DFT results

At the r2SCAN level, InAl3AsSb3 (Amm2) shows a harmonic mean of the directional hole effective masses of 0.170 m0.
According to rVV10, InAlS3 (Cmc2_1) (remark: doubtful) has a harmonic mean of the directional hole effective masses of 0.865 m0.